DFT results

NaBi3O4Br2 [#38], (110) surface plane, 7.8 Å thick film by PET-OMat-S+D3(BJ) (machine-learned potential) → surface energy σ 0.76 J/m^2
NiAu4 [I4/m] by AM05 (remark: without LO-TO splitting) → top zone-centre optical mode 169 cm-1
Ga7P2As2Sb3 [#8], neutral Ga antisite on the Sb site (site 2 of 3), 28-atom simulation cell, with respect to the elemental phases by GGA-PBEsol (remark: doubtful: it relaxed to a cell whose proportions differ from the given one's by over 8%) → defect formation energy 0.94 eV
TiCrMnAl [#216] by GGA-PBEsol (remark: without LO-TO splitting) → top zone-centre optical mode 345 cm-1
PbCuAsF [#129] by MS-PBEl → electronic density of states near the Fermi level (within about 0.4 eV) 0.321 states/eV per atom
Ta7Mo [#166] by r2SCAN meta-GGA → electronic density of states near the Fermi level (within about 0.2 eV) 1.086 states/eV per atom
Pd5Au2Te [#12], Cu at the Pd position (next to 8 Pd and 4 Te), 1-in-20 replacement by SOGGA → electronic density of states near the Fermi level (within about 0.4 eV) 0.582 states/eV per atom
RhPd8 [#139], (110) surface plane, 11.6 Å thick film by PET-OMat-S (machine-learned potential) → surface energy σ 1.47 J/m^2